Simulation summary

- C15 ScAl2 (space group Fd-3m), at 9 GPa: PBE volume per atom 16.7 Å3/atom